DFT results

According to PBEsol ΔSCF on HSE06 geometries, an As atom (bonded to 1 Ga at 2.48 Å, 1 In at 2.69 Å and 1 Al at 2.73 Å; 2.3 Å from the defect's centre; 0.8 Å into the In0.5Ga0.5As from the interface) at an As dangling bond (backed by one Al, one Ga and one In) with added OH (charge -1; spin moment 1 μB; 0.1 Å into the In0.5Ga0.5As from the interface) in a stack of Al2O3 on the As-terminated In0.5Ga0.5As(001) surface (remark: atoms' shifts narrowly missed their lab check; one small model of the interface; the alloy is an ordered stand-in; the mean of any spin-split line; the passivant doesn't stay bonded at the defect; the defect has rebonded away from its first site) has a ΔEB(As 3d) relative to the same atom in the defect-free system of -0.94 eV.